Simulation summary

We ran r2SCAN on the O4 Ru1 W1(100) surface (space group Cmmm, no. 65) (10.2 Å thick layer) and found that its specific surface energy is 1.82 J/m².
We ran HSEsol on a S-on-P substitution in P1 Rh1 Ta1 (space group Pnma, no. 62) (1/8 substitution) and found that its density of states within about 0.4 eV of the Fermi energy is 0.380 states/eV per atom.
When a sheet of PdNb2S2Se4 (space group C2/m) (2 layers) is calculated with r²SCAN+rVV10, the density of states within about 0.2 eV of the Fermi energy is 0.156 states/eV per atom.
When Nb4 Ni1 (space group Fmmm, no. 69) is calculated with r2SCAN, the atomic volume is 16.4 Å³/atom.
We ran rVV10 on Mo1 Nb1 Se3 Te1 (space group P-3m1, no. 164) and found that its density of states within about 0.4 eV of the Fermi energy is 0.479 states/eV per atom.
When Au2 Ca7 Pd2 (space group Imm2, no. 44) is calculated with MACE-MPA-0 (machine-learned potential), the K0 is 34 GPa.
When Cl3 Fr1 Tl1 (space group R-3, no. 148) is calculated with HSE06, the theoretical energy of the lowest unoccupied state relative to the highest occupied state is 2.191 eV.
We ran LDA on Al5As3Sb2 (space group R3m) and found that its direction-averaged hole mass mh (harmonic mean) is 0.208 m_0.
When the Rh1 Ta4(110) surface (space group I4/m, no. 87) (10.1 Å thick layer) is calculated with r2SCAN, the density of states within about 0.2 eV of the Fermi energy is 1.166 states/eV per atom.
When Bi1 Br6 Cs1 Ge1 (space group P312, no. 149) is calculated with r2SCAN, the theoretical widest band gap in the vicinity of the Fermi level is 3.066 eV and the theoretical energy of the lowest unoccupied state relative to the highest occupied state is 3.066 eV.
When a (001)-oriented film of As1 Mg1 Pd2 (slab thickness of about 8 Å, surface indexed in the ordered cell) is calculated with r2SCAN, the work function φ is 4.52 eV.
We ran r²SCAN+rVV10 on the Ge2 Sn1(110) surface (space group Imma, no. 74) (H-terminated 6.0 Å slab) (remark: doubtful: it includes the strain energy of another functional's geometry) and found that its E_surf with the bulk solid and H2 molecules as reference states is 0.475 J/m².